Computed values

r²SCAN run on orthorhombic CoFeMn4As4 in I222 finished: ρ_calc = 5.52 g cm⁻³, energy relative to competing phases = 191 meV/atom, E_coh per atom = 3.59 eV atom⁻¹, total density of states (TDOS) at EF = 0.26 per eV per atom
r2SCAN+U run on orthorhombic Mn2CoKO6 in Cmcm finished: ρ_calc = 3.77 g cm⁻³, energy relative to competing phases = -52 meV/atom
r2SCAN+rVV10 run on orthorhombic Cu5K3Se5 in C2221 finished: ρ_calc = 3.86 g cm⁻³, energy relative to competing phases = 117 meV/atom, E_coh per atom = 3.41 eV atom⁻¹, total density of states (TDOS) at EF = 0.25 per eV per atom
r²SCAN run on Na2CrO2 in P-3m1 finished: ρ_calc = 3.22 g cm⁻³, energy relative to competing phases = 98 meV/atom, E_coh per atom = 4.00 eV atom⁻¹, total density of states (TDOS) at EF = 0.08 per eV per atom
r²SCAN run on rhombohedral Sn4PtNi2 in R-3m finished: ρ_calc = 9.77 g cm⁻³, energy relative to competing phases = 2 meV/atom, E_coh per atom = 4.31 eV atom⁻¹, total density of states (TDOS) at EF = 0.31 per eV per atom
r²SCAN run on tetragonal Mg7NaK6H8F13 in P4mm finished: ρ_calc = 2.61 g cm⁻³, energy relative to competing phases = 6 meV/atom, E_coh per atom = 3.72 eV atom⁻¹
r2SCAN+U run on monoclinic VK3O3 in C2/m finished: ρ_calc = 2.85 g cm⁻³, energy relative to competing phases = 107 meV/atom
r2SCAN+rVV10 run on orthorhombic IrZnSbSeS in Pca21 finished: ρ_calc = 8.32 g cm⁻³, energy relative to competing phases = 46 meV/atom, E_coh per atom = 4.25 eV atom⁻¹